Simulation summary

r2SCAN shifted to the HSE06 gap predicts that InGa2CrS6 (space group C2/c) has a refractive index at 589 nm (at 29° from a) of 2.86, a refractive index at 589 nm (at 40° from c) of 2.90 and a refractive index at 589 nm (at 11° from b) of 2.92. r2SCAN gives tetragonal Sr2Cu2TeSF2 (space group P4mm) a mean Bader basin volume (Sr) of 17.1 Å³, a mean Bader basin volume (Cu) of 13.9 Å³, a mean Bader basin volume (Te) of 35.0 Å³, a mean Bader basin volume (S) of 24.9 Å³ and a mean Bader basin volume (F) of 14.1 Å³. r2SCAN predicts that monoclinic YFeSi2 (space group P21/m) (remark: metallic, and in good metals electrons carry most of the heat) has a bulk over shear modulus of 1.45, a longitudinal sound speed of 6.52 km/s, a transverse sound speed of 3.90 km/s, a mean sound speed of 4.32 km/s, a Debye temperature of 508 K and a minimum lattice thermal conductivity of 1.2 W/(m K). r2SCAN gives orthorhombic Yb3Zn11 (space group Immm) a volume of 17 Å³/atom. r2SCAN gives rhombohedral BePtF6 (space group R-3) a nearest neighbours (Be–F) of 1.75 Å and a nearest neighbours (Pt–F) of 1.95 Å. r2SCAN predicts that RbUO2(AsO4) (space group C2/c) has a hole mass (at 2° from the normal to the ab plane) of 3.1 m_e, a hole mass (along b) of 3.5 m_e and a hole mass (at 2° from a) of 5.1 m_e. r2SCAN predicts that tetragonal Zr5Si3 (space group I4/mcm) has an interband ε2 (3 eV) of 14 and an interband ε2 (5 eV) of 11. r2SCAN+rVV10 shifted to the HSE06 gap gives Cs3RbTl2Br6 (space group C2/m) a refractive index at long wavelengths of 1.78, an electronic permittivity of 3.18, a refractive index at 589 nm of 1.83, a birefringence at long wavelengths of 0.010, a birefringence at 589 nm of 0.012 and a Abbe number of 24. r2SCAN+rVV10 predicts that triclinic C26H18N4 (space group P-1) has an elastic constant (C24) of -2.1 GPa, an elastic constant (C25) of 0.1 GPa, an elastic constant (C26) of -6.4 GPa, an elastic constant (C34) of 3.5 GPa, an elastic constant (C35) of 1.4 GPa and an elastic constant (C36) of 0.4 GPa. r2SCAN gives orthorhombic Pt3Cu5 (space group Cmmm) a colour CIELAB (L*) of 83, a colour CIELAB (a*) of -1, a colour CIELAB (b*) of 5 and a colour CIELAB (C*) of 5. r2SCAN predicts that monoclinic SrHf(PO4)2 (space group C2/m) has a field gradient Vzz (Sr) of -6.05 ×10²¹ V/m², a field gradient's asymmetry (Sr) of 0.72, a quadrupole coupling size (Sr) of 44.6 MHz, a highest NQR line (Sr) of 7.12 MHz, a field gradient Vzz (Hf) of -19.4 ×10²¹ V/m² and a field gradient's asymmetry (Hf) of 0.38. r2SCAN predicts that rhombohedral Na2CaPbF6 (space group R3) has an energy above hull of 51 meV/atom, a cohesive energy of 4.40 eV/atom, a density of 4.43 g/cm³ and a formation energy with spin-orbit coupling of -3.134 eV/atom.